Simulation summary

Crystal & System & Functional & Remark & Binding energy (positive if bound) relative to interstitial F 6.3 Å into the amorphous InGaZnO4 (Fermi level at the VBM of amorphous InGaZnO4) [eV] & Binding energy (positive if bound) relative to interstitial F 6.3 Å into the amorphous InGaZnO4 (Fermi level at mid-gap of amorphous InGaZnO4) [eV] \\
\hline
defect complex of Al_Ga and F near the interface of amorphous Al2O3 on amorphous InGaZnO4 & 6.3 Å into the amorphous InGaZnO4 from interface 1 & HSE06 & one site in one model; not checked against measurements & 0.39 & -0.36 \\